DFT results

When Ge substituting for Al in Mn2AlB2 MAB phase (Cmmm) (1 in 5) is calculated with DFT (PBEsol), the density of states N(E) averaged over approximately E$_F$ ± 0.4 eV is 0.620 states/eV per atom, the degree of spin polarisation around E$_F$ is 11.94 %, the M$_{tot}$ per cell is 3.13 μ_B and the largest atomic spin magnetic moment is 0.346 μ_B.